DFT results

Task: estimate the HSE06 on r²SCAN geometries result for an O atom (bonded to 3 Ga; 2.85 Å from the defect) at interstitial H (charge +1; as a hydroxyl; nearest metals Ga at 2.5 Å, Ga at 2.6 Å, Ga at 2.6 Å, Ga at 3.1 Å and Ga at 3.2 Å) in amorphous mixed oxide of indium, gallium and zinc in the atomic proportions 1:4:1 (remark: such values missed their lab check; a learned potential made the glass).
Answer: ¹⁷O quadrupole coupling constant (C_Q) 5.18 MHz

Q: What does HSE06 on r²SCAN geometries give for an O atom (bonded to 2 In and 1 Ga; 2.90 Å from the defect) at an O vacancy with one H 2.7 Å away (charge -1; as H on metal; the missing O was bonded to 1 In, 1 Ga and 1 Zn; the metals nearest to the vacant site are In at 1.3 Å, Ga at 1.6 Å, Zn at 2.7 Å, In at 3.1 Å and Ga at 3.4 Å) in amorphous InGaZnO4 quenched at 270 K/ps (remark: such values missed their lab check; a learned potential made the glass; metals trap two of the electrons, and in HSE06 such forms are almost never as stable as charge +1)?
A: The ¹⁷O quadrupole coupling constant (C_Q) is 4.44 MHz.

Q: What does HSE06 on r²SCAN geometries give for an O atom (bonded to 1 In, 1 Ga and 1 Zn; 3.05 Å from the defect) at an O vacancy (charge 0; the missing O was bonded to 2 In and 1 Ga; nearest metals In at 1.6 Å, Ga at 1.7 Å, In at 2.4 Å, Zn at 3.3 Å and In at 3.6 Å) in amorphous In-Ga-Zn oxide (In:Ga:Zn = 5:1:6) (remark: such values missed their lab check; a learned potential made the glass; it may ionize in a larger cell)?
A: The ¹⁷O quadrupole coupling constant (C_Q) is 4.60 MHz.

Task: estimate the HSE06 on r²SCAN geometries result for an O atom (bonded to 2 In and 2 Zn; 3.75 Å from the defect) at interstitial H (charge -1; as H on metal; nearest metals Ga at 1.6 Å, Zn at 1.8 Å, Ga at 2.9 Å, Ga at 3.2 Å and In at 3.4 Å) in amorphous In-Ga-Zn oxide (In:Ga:Zn = 3:2:1) (remark: such values missed their lab check; a learned potential made the glass; usually not the lowest form at this charge).
Answer: ¹⁷O quadrupole coupling constant (C_Q) -2.36 MHz